Simulation summary

CsRb2ReO4 (I-4), +0.8% biaxial strain in the (001) plane / OFR2 / computed minimum direct band gap 2.177 eV
Mg2Zn3O5 (Cm) / BEEF-vdW / computed minimum direct band gap 1.696 eV [expt.: Zn0.6Mg0.4O (alloy, wurtzite, P63mc): optical gap = 4.35 eV (film, 298 K, direct-gap plot, excitonic edge, barrier layer, optical transmittance)]
PNO (Cc) / HSE06 / computed minimum direct band gap 7.288 eV
BaSrS2O8 (R-3) / PBEsol0+SOC / computed minimum direct band gap 8.668 eV
Rb2BaThTe4 (P2/m) / HSE06 / computed minimum direct band gap 2.021 eV
Ag2ZnSiS4 (Pc), +3% isotropic strain within the (010) plane / r2SCAN-L / computed minimum direct band gap 1.991 eV [expt.: unstrained Ag2ZnSiS4 (Pc): optical gap = 3.28 eV]
SO2 (Ima2) / r2SCAN / computed minimum direct band gap 3.514 eV
CsAgCdO2 (C2/m) / HSE06 / computed minimum direct band gap 2.523 eV
ordered Sc0.5Al0.5N (C2/m) / HSE06 / computed minimum direct band gap 3.539 eV
Mg2SnPbS2Se2 (Cm), +2% uniaxial strain along [001], other dimensions held / HSE06 / computed minimum direct band gap 1.952 eV
Ga4P2AsSb (I-4), lattice parameters set to Al4P2AsSb values / HSE06 / computed minimum direct band gap 1.441 eV
Ba3CaSe4 (P4/mmm), -1.5% uniaxial strain along [110] / HSE06 / computed minimum direct band gap 2.728 eV
CaPb2SnTe4 (P2/m) / r2SCAN+SOC (remark: doubtful: the gap is so narrow that the bands may be crossed or inverted) / computed minimum direct band gap 0.161 eV
NaAlSe2 (C2/c), +1.6% isotropic strain within the (001) plane / r2SCAN-L / computed minimum direct band gap 3.088 eV
Ca2In2S5 (P-3m1), -0.8% isotropic strain within the (0001) plane / HSE06+D3 / computed minimum direct band gap 1.786 eV / elastic strain energy 1.131 meV atom⁻¹ / average of the two in-plane principal stresses (tension taken as positive) -0.836 GPa
KNbS3 (R-3) / r2SCAN+D3(BJ) / computed minimum direct band gap 1.548 eV
B3 BeS, uniaxially strained by -1% along [001] / LDA (remark: doubtful: the k-points may have missed a band edge, or a crossing of bands) / computed minimum direct band gap 5.476 eV
KNa2Au3SbP (R3m), -0.8% isotropic strain within the (0001) plane / HSE06 / computed minimum direct band gap 0.927 eV / elastic strain energy 0.501 meV atom⁻¹ / average of the two in-plane principal stresses (tension taken as positive) -0.402 GPa
In2ZrF6 (P-3m1), -3.6% biaxial strain in the (0001) plane / r2SCAN / computed minimum direct band gap 3.737 eV
LiTaIrAl (F-43m), at 4 gigapascals / rSCAN / computed minimum direct band gap 1.336 eV
ZnAlAsS (R3m), lattice parameters set to ZnAlPS values / mBEEF / computed minimum direct band gap 2.187 eV
CaB2O4 (Cccm) / HSE06 / computed minimum direct band gap 7.357 eV
TiSi3C4 (P-4m2), at 16 GPa / HSE06 / computed minimum direct band gap 2.204 eV
CsBi2F7 (Cmmm) / DD-RSH-CAM / computed minimum direct band gap 7.218 eV
LiN3 (I4/mcm) / DD-RSH-CAM / computed minimum direct band gap 6.414 eV
GaAlPSb (Pmm2), +3% isotropic strain within the (010) plane / SCAN0 (remark: doubtful) / computed minimum direct band gap 1.363 eV
AsNO (I212121) / HSE06 / computed minimum direct band gap 4.636 eV
SrBi2O4 (C2/m) / HSE06+D3(BJ) / computed minimum direct band gap 3.861 eV
Mg2CuGaS4 (I-42m) / DSH / computed minimum direct band gap 3.776 eV
Ca2SiGeO6 (Pmc21) / HSE06 / computed minimum direct band gap 5.913 eV
KSnSb (P3m1), lattice parameters set to RbSnSb values / HSE06 / computed minimum direct band gap 0.614 eV
Ba2LaNbO6 (R-3), +0.8% biaxial strain in the (0001) plane / HSE06 / computed minimum direct band gap 4.684 eV